DFT results

When a neutral Si vacancy (site 1 of 5) in SiSn (Imm2) (30-atom cell, Sn-rich) is calculated with vdW-DF3-opt2 (remark: doubtful: it includes the strain energy of another functional's geometry), the formation energy is 1.79 eV.
When a neutral missing cadmium atom (v_Cd) (site 3 of 5) in Cd5ZnSTe5 (P3m1) (36-atom cell, from the pure elements) is calculated with PET-OMat-S (machine-learned potential), the formation energy is 2.32 eV.
When neutral cobalt on the titanium site (Co_Ti) in TiTaIr2Co4 (Pmm2) (32-atom cell, from the pure elements) is calculated with r²SCAN (remark: doubtful), the formation energy is 1.31 eV.
We ran r²SCAN on a neutral Zn vacancy (site 3 of 6) in Zn6S3SeTe2 (Cm) (24-atom cell, from the pure elements) and found that its formation energy is 3.21 eV.
We ran PET-OMAD-S (machine-learned potential) on a neutral missing sulfur atom (v_S) in Hf6NS (P-31c) (32-atom cell, from the pure elements) and found that its formation energy is 3.33 eV.
We ran r2SCAN+D3(BJ) on a neutral O vacancy in LiO (P-6m2) (48-atom cell, O-rich) (remark: doubtful: the cell, or its vacuum, may be too small for this result) and found that its formation energy is 0.25 eV.
When a neutral missing arsenic atom (v_As) (3-fold site) in Ba2Pd3As3 (Immm) (32-atom cell, from the pure elements) is calculated with PET-MAD-S 1.6 (machine-learned potential), the formation energy is 1.97 eV.
We ran r²SCAN on a neutral interstitial hydrogen atom (H_i) in RbScHgBr6 (P312) (27-atom cell, from the pure elements) (remark: doubtful: a missing or small moment may come from starting with too little spin, or none) and found that its formation energy is 1.62 eV.
When a neutral Mo-on-Si antisite (next to 1 Mo, 5 Si and 4 Zr) in Zr2MoSi6 (C222) (36-atom cell, from the pure elements) is calculated with PET-MAD-S 1.6 (machine-learned potential), the formation energy is 1.82 eV.
When neutral tellurium on the selenium site (Te_Se) in Pb2CdSe2Te (Immm) (30-atom cell, from the pure elements) is calculated with PBEsol, the formation energy is 0.39 eV.
We ran HSE06 on a neutral Zr-on-Hf antisite (site 1 of 6) in Hf6Zr2C3N5 (Cm) (48-atom cell, from the pure elements) (remark: doubtful: it includes the strain energy of another functional's geometry) and found that its formation energy is -0.23 eV.
We ran HSE06 on a neutral Li interstitial in Y2Sc4AlN7 (R-3m) (42-atom cell, from the pure elements) (remark: doubtful: it includes the strain energy of another functional's geometry) and found that its formation energy is 2.32 eV.